First-principles data

DFT-HSE06 run on Ti₂NbSi₂ in P4/mbm, Zr-for-Ti substitution, site fraction 1/12 finished: electronic DOS in a window of about ±0.4 eV centered on the Fermi energy = 0.379 states/eV per atom
MACE-MPA-0 (machine-learned potential) run on BaTaSbO₆ in P312 finished: VRH shear modulus G = 40.35 GPa, Young's modulus (Voigt–Reuss–Hill average) = 104.3 GPa, largest normal-mode wavenumber at the simulation cell's Brillouin-zone center = 704.1 cm-1, alloy formation enthalpy from the P-31m parent compounds BaTa₂O₆ and BaSb₂O₆ = 28.75 meV/atom, ν_VRH = 0.292, aggregate compressional wave velocity VP = 4.788 km/s
HISS run on VNbO₄(001) slab in C2/m, film thickness 18.7 Å (remark: doubtful: this k-mesh is coarse for a metal) finished: ionization energy = 6.5 eV
DFT (LDA) run on Sb₂SSeTe, neutral Se monovacancy in a sheet, supercell of 20 atoms finished: ionization energy = 5.0 eV
PBEsol+DMFT run on Ti3C2N in C2/m finished: maximum PM-phase persistent d-shell moment = 0.070 μ_B, largest instantaneous d-shell magnetic moment = 1.479 μ_B
DFT-HSE06 run on La₂W₃O₁₂ in C2/c, Cu-for-W substitution (4-fold site), site fraction 1/6 (remark: doubtful) finished: ΔE_sub = 11.6 eV
DFT-HSE06 run on Ta₂MoSi₂C₅ in P3m1 finished: heat of formation = 0.2 eV per atom
SCAN run on Zn2SiO4 in I-42m, (100) surface, 11.8 Å film (remark: doubtful: it includes the strain energy of another functional's geometry) finished: γ_surf = 1.0 J/m²
SCAN run on HfZrSi2 in Amm2, As substituting for Si (next to 4 Hf, 2 Si and 3 Zr), 1 in 12 (remark: doubtful: it includes the strain energy of another functional's geometry) finished: ΔE_sub = 0.4 eV
r2SCAN+rVV10 run on H2MnPCO6 in C2/m finished: maximum spin magnetic moment on a single atom = 4.434 μ_B
r2SCAN-L run on cubic perovskite BaZrO₃, Cr-for-Zr substitution, site fraction 1/8 finished: total spin moment ms of the cell = 2 μ_B, maximum spin magnetic moment on a single atom = 2.017 μ_B
DFT-HSE06 run on ordered Cs₁.₅KNa₀.₅As in C2/m finished: calculated Eg = 0.2 eV
BEEF-vdW run on NaMg₂InSe₄ in I-42m finished: harmonic average of the effective mass of holes over crystal directions = 0.615 m₀
DFT-PBEsol run on HfVGe(100) slab in P4/nmm, film thickness 3.7 Å finished: vacuum work function = 4.0 eV
r2SCAN+rVV10 run on KGaCr₂O₈ in C2/m, N-for-O substitution (site 1 of 3), site fraction 1/24 finished: total spin moment ms of the cell = 1 μ_B, maximum spin magnetic moment on a single atom = 0.623 μ_B
DD-PBE0 run on RbScO2 in I-42d, Y substituting for Sc, 1 in 8 finished: calculated maximum gap around the Fermi energy = 6.351 eV, calculated energy separation between the highest filled and lowest empty states = 6.351 eV
DFT-HSE06 run on Cs2CuMnI5Cl in Fmm2 finished: calculated Eg = 0.5 eV
DFT-PBEsol run on YMn₂Si₂(100) slab in I4/mmm, film thickness 5.8 Å finished: total magnetic moment per atom = 0.8 μB per atom
HISS run on KScS₂(11-20) slab in R-3m, film thickness 9.5 Å finished: calculated Eg = 3.2 eV
vdW-DF-C09 run on La₂MnAu₃Ge₄ in P-4m2, neutral antisite Ge on the Au sublattice (4-fold site), supercell size: 30 atoms, reference: pure elements (remark: doubtful: it includes the strain energy of another functional's geometry) finished: defect formation enthalpy ΔHf = 1.1 eV
r2SCAN+SOC run on Ba₂Sc₂Sb₂P(100) slab in I4/mmm, film thickness 7.4 Å finished: vacuum work function = 2.9 eV
DFT-HSE06 run on ScCrS3 in R-3, Ca substituting for Sc, 1 in 6 finished: calculated maximum gap around the Fermi energy = 1.565 eV, calculated energy separation between the highest filled and lowest empty states = 0.034 eV, total spin moment ms of the cell = 17 μ_B, maximum spin magnetic moment on a single atom = 3.037 μ_B
DFT-HSE06 run on V in Im-3m, substitutional Ag impurity, site fraction 1/54 finished: electronic DOS in a window of about ±0.4 eV centered on the Fermi energy = 1.109 states/eV per atom
PET-OMAD-S (machine-learned potential) run on HgSnBi₂ in Fm-3m finished: average volume per atom = 27 A^3/atom
DFT-HSE06 run on MgV₄AlC₂ in P-6m2 finished: electronic DOS in a window of about ±0.4 eV centered on the Fermi energy = 0.443 states/eV per atom
optPBE-vdW run on Mg₂Ir₂Al(100) slab in Immm, film thickness 3.9 Å finished: γ_surf = 1.8 J/m²
DFT-r2SCAN run on ZrPd14Sn in P4/mmm, neutral O interstitial, 32-atom cell, from the pure elements finished: defect formation enthalpy ΔHf = -0.2 eV
DFT (LDA) run on InAlS₃ in P6₃/mmc, neutral In monovacancy, supercell of 30 atoms (remark: doubtful) finished: total spin moment ms of the cell = 0.000 μ_B, maximum spin magnetic moment on a single atom = 0.000 μ_B
HSE12s run on chalcopyrite ZnSnAs₂ in I-42d finished: calculated maximum gap around the Fermi energy = 0.818 eV, calculated energy separation between the highest filled and lowest empty states = 0.818 eV; vs measured: band gap 0.67 eV
DFT-PBEsol run on AuCu3-type YTl₃(111) slab in Pm-3m, film thickness 10.8 Å finished: γ_surf = 0.7 J/m²
PBEsol+D3(BJ) run on ordered Cs₀.₅Rb₀.₅SrCl₃ in Cmmm finished: heat of formation = -2.6 eV per atom
SevenNet-l3i5+D3(BJ) (machine-learned potential) run on BaTeO₄(001) slab in P2₁/c, film thickness 13.5 Å finished: γ_surf = 0.6 J/m²